DFT results

| Formula | Space group | Case | Theory | Remark | Result |
|---|---|---|---|---|---|
| monoclinic Nb₂S₃ (niobium sulfide) | P2₁/m, monoclinic | (201̄)-oriented surface, half a layer of Nb termination above half a layer of S, S and 2 S and, on the other side, S termination above half a layer of S, half a layer of Nb and 2 Nb | r2SCAN | - | mean surface energy γ 0.61 J m⁻²; azimuthally averaged mean surface stress (tensile > 0) 0.3 N/m |
| orthorhombic disilicon dinitride oxide (Si₂N₂O) | Cmc2₁, orthorhombic | silicon–oxygen divacancy (V_Si–V_O) | r2SCAN | the host may rearrange around v_O–v_Si(+2); a lower state of v_O–v_Si(+2) may be missing | metastable (2+/+) CTL above the VBM 1.33 eV |
| 2H-CuScO2 | P63/mmc | Sc vacancy | r2SCAN with HSE06 band edges | further charges may be stable | (2-/3-) CTL above the VBM 1.03 eV; (2-/3-) CTL below the CBM 2.63 eV |
| monoclinic Cu₅V₂O₁₀ (copper vanadium oxide) | P2₁/c, monoclinic | (102̄)-oriented surface, Cu termination above O | r2SCAN | - | outward shift δz of outer Cu atoms with respect to mid-slab -0.54 Å |
| Ta₁.₈₇₅Ru₁.₁₂₅N₅ | Cmcm, orthorhombic | random alloy | r2SCAN | One of its two starts of the spins gave no result, and may have been far lower, so its energies are only upper limits | mean Ta–N NN distance 2.09 Å; mean Ru–N NN distance 2.06 Å |
| rhombohedral molybdenum(III) fluoride (MoF₃) | R3̄c, rhombohedral | (101̄4)-oriented surface, F termination above MoF | r2SCAN+U | - | calculated band gap at the surface 3.08 eV |
| cubic Ni₂TiIn intermetallic | Fm3̄m, cubic | (111)-oriented surface, half a layer of In termination above Ni | r2SCAN | - | surface formation energy 1.97 J m⁻² |
| tetragonal AgMg₂AlS₄ (silver magnesium aluminum sulfide) | I4̄2m, tetragonal | (101)-oriented surface, half a layer of Ag termination above S | r2SCAN | - | surface formation energy 0.66 J m⁻² |
| monoclinic AgNb(PO₄)₂ | C2/m, monoclinic | vacancy on the silver sublattice, in the growth that favours it most | r2SCAN with HSE06 band edges | further charges may be stable | defect formation enthalpy with the Fermi energy at midgap 0.78 eV |
| Mg2CrIr5B2 | P4/mbm | (001) surface, ending in Mg2CrB2 over 5 Ir and, on the other side, ending in 5 Ir over Mg2CrB2 | r2SCAN | - | mean surface energy γ 2.75 J m⁻²; azimuthally averaged mean surface stress (tensile > 0) 2.5 N/m |
| tetragonal LiMnVF₆ (lithium manganese vanadium fluoride) | P4₂nm, tetragonal | (100)-oriented surface, 3 F termination above LiMnV, from the bulk band edges | HSE06 | - | conduction band minimum below the vacuum level 4.02 eV |
| CaTi2O4-type magnesium aluminum oxide | - | chromium-for-magnesium substitution, in the growth that favours it most | r2SCAN with HSE06 band edges | - | defect formation enthalpy with the Fermi energy at midgap 0.97 eV |